Zr4AlN2 [Cmcm] | HSE06 | compression modulus: 172 GPa
Sc3Cu2Zn [P-3m1], neutral Zn-on-Cu antisite (site 1 of 3), 36-atom cell, from the pure elements | PBEsol | formation energy E_f: -0.14 eV